formula; symmetry; functional; calculated smallest direct gap [eV]; lab value
8H-ZnS; P6₃mc; HISS+SOC; 3.908; band gap = 3.83 eV (8H)